crystal; space group; method; ΔH_f [eV atom⁻¹]
MnAl₂Sb₂(PO₄)₆; R-3, #148; r2SCAN+U; -2.5
LiMnScCl₆; P-31c, #163; r2SCAN+U; -2.1
CsRb₂IrCl₆; Pmmn, #59; r2SCAN+rVV10; -1.7
Hf6Zn7; R-3m; r²SCAN; -0.3